Computed values

Formula; Case; Theory; Remark; Rising-edge energy at 0.25 Mb in the O K-edge absorption spectrum [eV]; O K-edge XAS centroid (528–548 eV) [eV]; O K-edge XAS peak position (1st of 3 peaks) [eV]; O K-edge absorption peak energy (2nd of 3 peaks) [eV]; O K-edge XAS peak energy E_peak (3rd of 3) [eV]
low-density amorphous InGaZnO₄ (5.53 g/cm³); "O atom (neighbours Ga at 1.83 Å (which has 4 O), Zn at 2.05 Å (5 O), Zn at 2.20 Å (5 O), In at 2.27 Å (6 O); 3.55 Å from the defect) at an O vacancy (charge +2; the missing O was bonded to 1 In, 2 Ga and 1 Zn; nearest metals In at 2.4 Å, Ga at 2.5 Å, Zn at 2.5 Å, Ga at 2.7 Å and Ga at 3.3 Å), 1 eV broadening, energy scale calibrated to ZnO's measured peak"; r2SCAN with a full core hole; "such values missed their lab check; a learned potential made the glass"; 531.63; 538.67; 533.7; 536.6; 541.2